Computed values

r²SCAN+rVV10 gives BaRh2Ge2 in I4/mmm, tetragonal a formation energy of -0.82 eV per atom.